Calculated properties

According to r²SCAN on r²SCAN+rVV10 geometries, a C atom (in C4H14N3Zr; bonded to 3 H and N; one of 4 alike) of the adsorbed product of the step O-Zr(NMe2)3* + NH3 → O-Zr(NH2)(NMe2)2* + HNMe2 (earlier: Zr(NMe2)4 binds at O-H and loses NMe2 as HNMe2) on α-cristobalite SiO2(101) with 4.9 single silanols per nm² (coverage 0.61 per nm²) (remark: the product may have lower forms) has an atoms-in-molecules (AIM) charge on C in the ground state of 0.39 e, a Bader charge of C with the core hole (hole charge included) of -0.77 e, a gain in QTAIM electron population of the adsorbate due to the core hole (exaggerates the charge transfer) of 0.08 and a spread of initial-state C 1s binding-energy shifts over like sites (maximum minus minimum) of 0.26 eV.